Calculated properties

Within MACE-MPA-0 (machine-learned potential), BaAl2TiO6 in R32 is found to have a lowest Γ-point phonon frequency excluding acoustic modes (imaginary reported as negative) of -340.6 cm^-1.
B2Al3As4Sb in Imm2 was studied in PET-OMat-S (machine-learned potential), where its lowest Γ-point phonon frequency excluding acoustic modes (imaginary reported as negative) equals 62.45 cm^-1.
Cs2Li2NiPdSe4 in Pmm2 was studied in DFT (PBEsol), where its lowest Γ-point phonon frequency excluding acoustic modes (imaginary reported as negative) equals -44.16 cm^-1.
Within MACE-MPA-0 (machine-learned potential), CaPd4O8 in R-3m is found to have a lowest Γ-point phonon frequency excluding acoustic modes (imaginary reported as negative) of 113.6 cm^-1.